Calculated properties

Al3Ru2 (I4/mmm), Ir incorporated on the Al sublattice, most favorable crystallographically distinct site, rich conditions limited only by the pure elements or spontaneous vacancies, no other intermetallics or compounds included / optB86b-vdW on r²SCAN geometries (remark: not checked against measurements) / heat of solution of bulk iridium at the Ru-rich limit: 0.81 eV / heat of solution of bulk iridium at the Al-rich limit: 1.92 eV
NbAl3 (I4/mmm), Cl trapped at a vacancy of Al, the lowest of the inequivalent Al sites, Cl next to 4 Nb and 8 Al, including the vacancy's formation, Cl taken from HCl with release of H2, removed Al referred to the pure element / r²SCAN+rVV10 on rescaled r²SCAN geometries (remark: not checked against measurements) / solution energy without ZPE correction: 3.86 eV / ZPE-corrected solution energy (ZPE from r2SCAN): 3.84 eV
nickel disilicide (Fm-3m), Rh in an interstitial position / PBEsol on r²SCAN geometries (remark: not checked against measurements; it pushes an atom of Ni off its site) / Rh defect formation energy (reference: elemental bulk Rh): 0.03 eV
interstitial Co in amorphous Sc2O3, charge state +2, EF at midgap, averaged over the lowest-energy site of each cell / DD-PBE0 on r²SCAN geometries (remark: not checked against measurements; a learned potential made the glass) / solution energy relative to an isolated Co atom: -3.47 eV
NbN (P-6m2), O trapped at a vacancy of Nb, O next to 2 Nb and 4 N, including the vacancy's formation, O taken from O2 gas, removed Nb referred to the pure element / PBEsol on rescaled r²SCAN geometries (remark: not checked against measurements) / solution energy without ZPE correction: 3.01 eV / ZPE-corrected solution energy (ZPE from r2SCAN): 3.07 eV
AlTi2N (P63/mmc), O bound to the Ti vacancy, O with 3 Al and 1 Ti neighbors, including Ti vacancy formation, chemical potentials from gaseous O2 for O and the pure element for Ti / r2SCAN (remark: not checked against measurements) / solution energy without ZPE correction: -0.33 eV / ZPE-corrected solution energy: -0.29 eV
hafnium diboride (P6/mmm), Co incorporated on the B sublattice, chemical-potential range limited by precipitation of the pure elements or by vacancies forming spontaneously, without other compounds as competing phases / optB86b-vdW on r²SCAN geometries (remark: not checked against measurements; may not be converged with the cell's size) / heat of solution of bulk cobalt at the Hf-rich limit: 1.12 eV / heat of solution of bulk cobalt at the B-rich limit: 2.69 eV
hafnium carbide (Fm-3m), Co in an interstitial position / optB86b-vdW on r²SCAN geometries (remark: not checked against measurements) / Co defect formation energy (reference: elemental bulk Co): 5.79 eV
a-SiO2 (1 OH : 6 Si) with a single Rh interstitial, charge state +2, EF at midgap, averaged over the lowest-energy site of each cell / DD-PBE0 on r²SCAN geometries (remark: not checked against measurements; the glass is a bond-switching model) / solution energy relative to an isolated Rh atom: -0.98 eV
tantalum (P42/mnm), C in an interstitial position, energetically favored site, carbon surrounded by 7 Ta, supplied by CH4 decomposition giving off H2 / r²SCAN+rVV10 on rescaled r²SCAN geometries (remark: the same calculation in r2SCAN missed its lab check on heats of solution) / solution energy without ZPE correction: 0.35 eV / ZPE-corrected solution energy (ZPE from r2SCAN): -0.21 eV
Ti2CN (I41/amd), Ni incorporated on the N sublattice, ordered phase of the alloy / RPBE on r²SCAN geometries (remark: not checked against measurements) / E_sol(Ni) vs. bulk Ni and N2: 4.66 eV
interstitial Au in amorphous Cu50Zr50, optimized from starting points in the largest free-volume pockets, avg. over sites / RPBE on r²SCAN geometries (remark: not checked against measurements; a learned potential made the glass) / solution energy with respect to elemental bulk Au: -0.64 eV
RhSi (Pnma), interstitial S, most stable site, S next to 1 Si and 3 Rh, host Si displaced off the lattice sites, S taken from S2 gas / PBEsol on rescaled r²SCAN geometries (remark: not checked against measurements) / solution energy without ZPE correction: 2.91 eV / ZPE-corrected solution energy (ZPE from r2SCAN): 2.97 eV
Al3Ni2 (P-3m1), Br bound to the Ni vacancy, vacancy creation plus Br insertion beside 7 Al, HBr dissociating to supply Br and give off H2, removed Ni at the pure element's chemical potential / PBEsol on rescaled r²SCAN geometries (remark: not checked against measurements) / solution energy without ZPE correction: 4.10 eV / ZPE-corrected solution energy (ZPE from r2SCAN): 4.10 eV
dimolybdenum nitride (I41/amd), Pt incorporated on the Mo sublattice / r2SCAN (remark: not checked against measurements; the host's order may not be its lowest; the perfect host can distort, which makes this less sure; the ideal crystal is unstable in this method; may not be converged with the cell's size) / solution energy of Pt relative to bulk Pt and bulk Mo: 1.00 eV